Simulation summary

compound & symmetry & case & method & remark & defect formation energy [eV] \\
\hline
SnSi₄C₃Ge₂ & Cm & neutral Sn_Si (site 3 of 4), 30-atom simulation cell, with respect to the elemental phases & PBEsol & - & 0.07 \\
NbP (niobium monophosphide) & I4₁md & neutral Nbᵢ, 36-atom simulation cell, P-rich chemical potentials & AM05 & doubtful: it includes the strain energy of another functional's geometry & 6.47 \\
RhCoPtAl₃ & P4mm & neutral Rh_Pt, 24-atom simulation cell, with respect to the elemental phases & PET-OMat-S (machine-learned potential) & - & -0.29 \\
BaCdPF & P4/nmm & neutral Ba vacancy, 32-atom cell, from the pure elements & PET-OMat-S (machine-learned potential) & - & 5.24 \\
rutile-type ZrO2 & P42/mnm & neutral O interstitial, 24-atom cell, Zr-rich & PET-OMat-S (machine-learned potential) & - & 6.43 \\
Mg₂MnB₆ & C2/m & neutral Hᵢ, 27-atom simulation cell, with respect to the elemental phases & PBEsol & - & 0.78 \\
In₂AlP₂As & Imm2 & neutral V_As, 30-atom simulation cell, with respect to the elemental phases & LDA & doubtful: it includes the strain energy of another functional's geometry & 3.56 \\
TaWS2Se2 & P3m1 & neutral Ta vacancy, 24-atom cell, from the pure elements & TPSS & doubtful: it includes the strain energy of another functional's geometry & 4.28 \\
ordered Cd₀.₅Zn₀.₅O & P3m1 & neutral V_Zn (site 2 of 2), 32-atom simulation cell, with respect to the elemental phases & SevenNet-0 (machine-learned potential) & - & 4.92 \\
HfZr3Nb2N6 & P-6m2 & neutral N vacancy (site 1 of 3), 48-atom cell, from the pure elements & PET-MAD-S 1.6 (machine-learned potential) & - & 3.83 \\
ordered Sc₀.₅In₀.₅N & Pmmn & neutral V_N (next to 4 In and 2 Sc), 32-atom simulation cell, with respect to the elemental phases & PBE & - & 2.03 \\
W2MoN3 & P-6m2 & neutral B interstitial, 24-atom cell, from the pure elements & PET-MAD-S 1.6 (machine-learned potential) & - & 1.77 \\